First-principles data

- MgAgPdZn (Pmmm): DFT-r2SCAN (remark: doubtful: the cell and its end members may not have kept one structure) energy of mixing from MgAg2Zn and MgPd2Zn in the P4/mmm structure 20.72 meV/atom
- Mg2Ag3PdZn2 (Fmmm): DFT-HSE06 (remark: doubtful: the cell and its end members may not have kept one structure) energy of mixing from MgAg2Zn and MgPd2Zn in the P4/mmm structure 18.84 meV/atom